Simulation summary

Q: What does r²SCAN with HSE06's shift give for a-Si₃₁.₁B₆.₄O₄₃.₇N₁₈.₇ (remark: a learned potential made the glass)?
A: The theoretical Tauc gap is 5.66 eV and the refractive index at 633 nm is 1.634.

Q: What does r2SCAN give for amorphous W50Ni25P25 (remark: a learned potential made the glass)?
A: The density is 13.73 g/cm³, the mean coordination is 11.5, the mean bond length is 2.666 Å and the formation energy is -0.0358 eV/atom.

Q: What does r²SCAN with HSE06's shift give for a-Zr₁₇.₂Ti₁₀.₃Bi₆.₉O₆₅.₅ (remark: a learned potential made the glass)?
A: The theoretical Tauc gap is 3.87 eV and the refractive index at 633 nm is 2.311.

Task: estimate the r²SCAN+rVV10 result for amorphous Si50B22Li18Al10 oxide (remark: a learned potential made the glass).
Answer: mean bond length 1.656 Å and formation energy -2.84 eV/atom

Q: What does r²SCAN+rVV10 give for a-Al₂₆.₅Sr₁₃.₁Si₂.₅O₅₇.₉ (remark: a learned potential made the glass)?
A: The density is 3.473 g/cm³, the Young's modulus is 90.0 GPa, the mean coordination of the cations is 4.98, the mean bond length is 2.126 Å and the formation energy is -3.25 eV/atom.

Q: What does r²SCAN+rVV10 give for amorphous Si58Al21Li21 oxide (remark: a learned potential made the glass)?
A: The density is 2.384 g/cm³, the Young's modulus is 76.4 GPa, the mean coordination of the cations is 4.00, the mean bond length is 1.741 Å and the formation energy is -2.95 eV/atom.

Q: What does r²SCAN+rVV10 give for a-Ti₂₅.₃Bi₄Nb₄O₆₆.₇ (remark: a learned potential made the glass)?
A: The density is 4.803 g/cm³, the Young's modulus is 109 GPa, the mean coordination of the cations is 5.83, the mean bond length is 2.003 Å and the formation energy is -3.05 eV/atom.

Task: estimate the r2SCAN result for amorphous Fe39Co31B20Si10 (remark: a learned potential made the glass).
Answer: density 7.344 g/cm³, mean coordination 12.2, mean bond length 2.444 Å and formation energy -0.0597 eV/atom

Q: What does r2SCAN give for amorphous germanium-tellurium-selenium (5 at.% Ge, 20 at.% Te and 75 at.% Se) (remark: a learned potential made the glass)?
A: The static dielectric constant is 13.9.

Q: What does r²SCAN+rVV10 give for amorphous Ge16As5Te40Se39 (remark: a learned potential made the glass)?
A: The density is 4.867 g/cm³, the Young's modulus is 17.1 GPa, the mean coordination is 2.42, the mean bond length is 2.537 Å and the formation energy is -0.0357 eV/atom.

Task: estimate the r²SCAN with HSE06's shift result for a-Si₂₅.₇Na₁₁.₉B₂O₆₀.₄ (remark: a learned potential made the glass).
Answer: theoretical Tauc gap 6.11 eV and refractive index at 633 nm 1.506

Q: What does r²SCAN with HSE06's shift give for amorphous gallium-tellurium-sulfur (9 at.% Ga, 53 at.% Te and 38 at.% S) (remark: a learned potential made the glass)?
A: The refractive index at 1550 nm is 3.924.

Q: What does r²SCAN+rVV10 give for a-Si₂₄.₁Al₁₃.₆O₄₉.₉N₁₂.₅ (remark: a learned potential made the glass)?
A: The density is 2.719 g/cm³, the Young's modulus is 129 GPa, the mean coordination of the cations is 4.10, the mean bond length is 1.716 Å and the formation energy is -2.58 eV/atom.

Task: estimate the r²SCAN+rVV10 result for amorphous germanium-arsenic-antimony-tellurium (38 at.% Ge, 12 at.% As, 16 at.% Sb and 34 at.% Te) (remark: a learned potential made the glass).
Answer: density 5.532 g/cm³, Young's modulus 31.9 GPa, mean coordination 3.11, mean bond length 2.667 Å and formation energy 0.0857 eV/atom

Q: What does r²SCAN with HSE06's shift give for a-SiC₀.₇₄₄N₀.₅₈₁ (2.767 g/cc) (remark: a learned potential made the glass; this method failed a lab check: refractive index)?
A: The refractive index at 633 nm is 2.414.

Task: estimate the HSE06 result for amorphous germanium-arsenic-selenium-sulfur (11.5 at.% Ge, 24 at.% As, 36.8 at.% Se and 27.7 at.% S) (remark: a learned potential made the glass).
Answer: theoretical gap without tail states 2.57 eV

Q: What does r2SCAN give for amorphous Hf62La38 oxynitride with 50% N (remark: a learned potential made the glass)?
A: The static dielectric constant is 25.0.

Task: estimate the r2SCAN result for amorphous W32Ni25P25B18 (remark: a learned potential made the glass).
Answer: density 10.97 g/cm³, mean coordination 9.95, mean bond length 2.501 Å and formation energy -0.0968 eV/atom

Task: estimate the HSE06 result for amorphous Mg59Al35Ti6 oxide (remark: a learned potential made the glass).
Answer: theoretical gap with tail states 4.66 eV

Task: estimate the r²SCAN with HSE06's shift result for a-Si₂₈.₉Al₁₂.₄O₂₃.₅N₃₅.₂ (remark: a learned potential made the glass).
Answer: theoretical Tauc gap 4.87 eV and refractive index at 633 nm 1.857

Task: estimate the r²SCAN with HSE06's shift result for amorphous arsenic-selenium (23 at.% As and 77 at.% Se) (remark: a learned potential made the glass).
Answer: refractive index at 1550 nm 2.703

Q: What does r2SCAN give for amorphous cobalt-iron-yttrium-boron (61 at.% Co, 18 at.% Fe, 8 at.% Y and 13 at.% B) (remark: a learned potential made the glass)?
A: The density is 7.657 g/cm³, the mean coordination is 12.0, the mean bond length is 2.546 Å and the formation energy is 0.00993 eV/atom.

Q: What does a learned potential give for amorphous Si80Al20 oxynitride with 20% N?
A: The density is 2.509 g/cm³, the number density is 75.18 atoms/nm³ and the mean coordination of the cations is 4.026.

Task: estimate the r2SCAN result for a-B₁₃.₃Y₁₁.₇Si₇.₄Al₆.₇O₅₇.₈N₃ (remark: a learned potential made the glass).
Answer: static dielectric constant 9.16